Calculated properties

## a single Ru adatom at an A step (with a square microfacet), with Ge in every third site of its edge, of Ru(0001)
transition-state theory on PBEsol results
remark: the same calculation in r2SCAN+rVV10 missed its lab check on barriers; functionals disagree on its spin; the added element's arrangement is assumed
rate per path of descending the step by a hop (25 °C): 0.00045 s⁻¹
rate per path of descending the step by a hop (100 °C): 0.65 s⁻¹
rate per path of descending the step by a hop (250 °C): 2600 s⁻¹
rate per path of descending the step by a hop (400 °C): 260000 s⁻¹

## single Ru adatom at a close-packed step of Cu(100)
transition-state theory on RPBE with r²SCAN+rVV10's prefactor results
remark: the same calculation in r2SCAN+rVV10 missed its lab check on barriers; the adatom is metastable, as it's lower once it enters or rearranges the surface
rate per path of descending the step by a hop (25 °C): 9.2e-09 s⁻¹
rate per path of descending the step by a hop (100 °C): 0.00013 s⁻¹
rate per path of descending the step by a hop (250 °C): 7.3 s⁻¹
rate per path of descending the step by a hop (400 °C): 3100 s⁻¹

## isolated Rh adatom at an Cu-alloyed B-type step edge on Rh(111) (Cu in alternate edge sites)
transition-state theory on r²SCAN+rVV10 with PBEsol's prefactor results
remark: this method missed its lab check on barriers; the adatom is metastable, as it's lower once it enters or rearranges the surface; the slab's magnetism may be an artefact; the added element's arrangement is assumed
rate per path of descending the step by a hop (25 °C): 0.00022 s⁻¹
rate per path of descending the step by a hop (100 °C): 0.35 s⁻¹
rate per path of descending the step by a hop (250 °C): 1600 s⁻¹
rate per path of descending the step by a hop (400 °C): 170000 s⁻¹

## a single Ru adatom at a close-packed step of Mo(110)
transition-state theory on PBEsol with r²SCAN+rVV10's prefactor results
remark: the same calculation in r2SCAN+rVV10 missed its lab check on barriers
rate per path of descending the step by a hop (25 °C): 2e-12 s⁻¹
rate per path of descending the step by a hop (100 °C): 1.4e-07 s⁻¹
rate per path of descending the step by a hop (250 °C): 0.045 s⁻¹
rate per path of descending the step by a hop (400 °C): 52 s⁻¹

## single Ir adatom at an A-type step on Ir(111) with Si in every other edge site
transition-state theory on RPBE with r²SCAN+rVV10's prefactor results
remark: the same calculation in r2SCAN+rVV10 missed its lab check on barriers; the added element's arrangement is assumed; the prefactor is assumed, and may be tenfold off
rate per path of descending the step by a hop (25 °C): 4.5e+08 s⁻¹
rate per path of descending the step by a hop (100 °C): 2.6e+09 s⁻¹
rate per path of descending the step by a hop (250 °C): 2e+10 s⁻¹
rate per path of descending the step by a hop (400 °C): 6.2e+10 s⁻¹